DFT results

PtNi3Al4 [R3] | MACE-MPA-0 (machine-learned potential) | formation enthalpy: -0.73 eV atom⁻¹
HfSi2O6 [No. 21] | r²SCAN | calculated band-gap energy: 5.40 eV
Rb2MnO2 [Pbcn] | r²SCAN | magnetic moment: 0.00 Bohr magnetons per atom
Fe5Co4Ni [No. 65] | PET-OMat-S (machine-learned potential) | wavenumber of the lowest-lying optical phonon at the Brillouin zone centre (negative if imaginary): 36.75 cm-1